Simulation summary

formula & case & method & remark & nuclear quadrupole coupling constant C_Q of ⁷¹Ga [MHz] \\
\hline
amorphous InGaZnO$_4$ with a low mass density of 5.24 g cm⁻³ & Ga atom (bonded to 4 O at 1.83 to 1.85 Å), defect-free, melt-quenched sample 3 & r²SCAN with semicore states & such values missed their lab check; a learned potential made the glass & -12.1 \\